Simulation summary

crystal, space group, system, theory, result
Co2NiAg, P3m1, "+1% uniaxial strain along [0001], other dimensions held", DFT (PBEsol), net magnetic moment μ 1.0 μ_B/atom
Re2VS4Se2, -, ultrathin sheet, DFT (PBE), mean density of states in a window of roughly ±0.2 eV centred on E_F 0.405 states/eV per atom
MgTiO3 (magnesium titanium trioxide), C2/m, -, DFT (PBE), CBM effective mass 3.00 m_e
TaVCN, P3m1, -, SCAN, mean density of states in a window of roughly ±0.2 eV centred on E_F 0.620 states/eV per atom; ⟨v_F⟩ 3.067 10⁵ m/s